ordered Zn$_{0.4}$Cd$_{0.6}$Se$_{0.6}$Te$_{0.4}$ [R3m]
functional: SevenNet-0 (machine-learned potential)
bulk modulus: 42 GPa

GdLiMg$_{2}$ [I4/mmm]
functional: PET-OMat-S (machine-learned potential)
remark: doubtful
bulk modulus: 28 GPa

CoNi$_{6}$Zr [P4/mmm]
functional: DFT-PBEsol
bulk modulus: 205 GPa

AlB$_{6}$PSb$_{6}$ [Imm2]
functional: SevenNet-0 (machine-learned potential)
bulk modulus: 106 GPa